* YSc<sub>3</sub>S<sub>4</sub> (Pm-3m, no. 221): mBEEF N(E) within ~0.4 eV of E<sub>F</sub> 0.539 states/eV per atom, excess enthalpy over a mechanical mixture of Fm-3m ScS and Fm-3m YS 25.96 meV atom⁻¹
* Cu2InGaSe4 (I-4): PET-OMAD-S (machine-learned potential) (remark: without LO-TO splitting) highest Γ-point phonon frequency 226 1/cm
* Ca<sub>2</sub>PbBr<sub>6</sub> (C2/m, no. 12): rVV10 computed electronic band gap 3.2 eV
* CrAg<sub>3</sub>Te<sub>4</sub> (P-43m, no. 215): DFT (PBEsol) atomic volume 32 Å³ per atom